| formula | space group | functional | direct-transition absorption onset at α = 1 × 10⁴ cm⁻¹ [eV] | computed absorption onset relative to the band gap [eV] | direct-transition absorption onset at α = 10 × 10⁴ cm⁻¹ [eV] | direct absorption coefficient at 589 nm [per μm] | limiting efficiency of a 0.5-micrometre-thick solar cell based on the direct absorption spectrum [%] |
|---|---|---|---|---|---|---|---|
| Na2Zn2Si2O7 | Ama2 | r2SCAN shifted to the HSE06 gap | 5.72 | 0.41 | 6.45 | 0.00 | 0.0 |
| AgReO4 (silver perrhenate) | Pmn2_1 | r2SCAN shifted to the HSE06 gap | 4.14 | 0.26 | 4.17 | 0.00 | 0.0 |